DFT results

r2SCAN+rVV10 gives the reaction O-Hf(NEtMe)3* + iPrOH → O-Hf(NEtMe)2(OiPr)* + HNEtMe (co-reactant's ligand exchange; following O-H* + Hf(NEtMe)4 → O-Hf(NEtMe)3* + HNEtMe; the grafted Hf is bonded to one O and one OH of the surface) on hydroxylated (101) surface of α-cristobalite SiO2, 4.9 OH nm⁻², all single silanols (lateral cell area of 1.63 nm²) (remark: the saddle covers only part of the step) a d(Hf–O) at the TS (bond formed) of 2.31 Å, a d(H–O) at the TS (bond formed) of 2.62 Å, a d(H–N) at the TS (bond formed) of 1.27 Å, a R(O-H) in the transition-state geometry, shorter of the two bonds broken of 0.98 Å, a R(O-H) in the transition-state geometry, longer of the two bonds broken of 1.23 Å and a transition-state interatomic distance of the Hf–N bond broken in the reaction of 2.19 Å. r2SCAN meta-GGA gives an O atom (bonded to 1 In and 2 Ga; 3.57 Å from the defect) at interstitial H (charge -1; as a hydroxyl; nearest metals Zn at 2.4 Å, Ga at 2.5 Å, Ga at 2.5 Å, In at 2.7 Å and Zn at 3.2 Å) in InGaZnO4 in the amorphous state (remark: such values missed their lab check; a learned potential made the glass; metals trap two of the electrons, and in HSE06 such forms are almost never as stable as charge +1; includes a lasting rearrangement of the glass) a ¹⁷O QCC (C_Q) of 4.10 MHz and a ηQ of 0.30. HSE06 hybrid DFT gives a defect pair of a substitutional S atom and F in an interstitial position (S_Si–F_i) in Si (silicon) (lowest-energy structure taken separately for each charge) a relaxation volume in charge state 0 of 9.5 Å3, a dE_f/dε for biaxial strain in the (001) plane, tension positive, q = 0 of -73 meV/%, a dE_f/dε for uniaxial stress ∥ [110] (ε > 0 in tension, q = 0, min. over orientations) of -96 meV/% and a dE_f/dε for uniaxial stress ∥ [110] (ε > 0 in tension, q = 0, max. over orientations) of 27 meV/%. optB88-vdW//r2SCAN+rVV10 gives the reaction triazole → C2H2N3* + H* (by N-H scission; triazole = 1,2,4-triazole) on amorphous HfO2 with 6.7 OH/nm² (slab cell with a surface area of 1.19 nm²) (remark: r2SCAN+rVV10 missed its lab check on barriers; one patch of a glass that a learned potential made) a reaction barrier from the adsorbed state of 0.43 eV and a transition-state energy referenced to the reactants at infinite separation of -1.06 eV. CCSD(T)//ωB97X-D3(BJ) gives the gas-phase dissociative ionization e⁻ + RuCpCl → RuCp + Cl⁺ + 2 e⁻ (remark: not checked against measurements; some of this molecule's thresholds have a large triples correction) a thermochemical threshold at 0 K of 17.97 eV. r2SCAN ΔSCF on r2SCAN+rVV10 geometries gives a Si atom (in C3H9Si; bonded to 3 C, and to Ru of the surface) of the adsorbed product of the step SiMe3(NMe2) → SiMe3* + NMe2* on bare Ru(0001) slab (coverage 0.99 × 10¹⁴ cm⁻²) (remark: its lab check passed, but had no case like this; the product may have lower forms) a Si 2p3/2 binding energy (referenced to the Fermi level, calibrated to one measured line) of 99.04 eV.